Calculated properties

[r2SCAN] LuCoH6 in R-3m, lattice fixed to that of LaCoH6: lowest optical phonon at the zone centre (negative if imaginary) = -297.5 cm⁻¹, mean electronic relative permittivity = 6.575, long-wavelength refractive index (mean over directions) = 2.564, birefringence (extraordinary less ordinary index) = 0.133